{"compound": "MoSeTe", "system": "sheet", "method": "HSE06 hybrid DFT", "remark": "doubtful: the step to a band edge, which was taken from another method's bands, may not hold here", "calculated band gap [eV]": 0.38}
{"compound": "Si2CGe", "space_group": "I-42d, No. 122", "system": "+2% equibiaxial strain in (001), other strain components zero", "method": "r2SCAN meta-GGA", "calculated band gap [eV]": 0.59}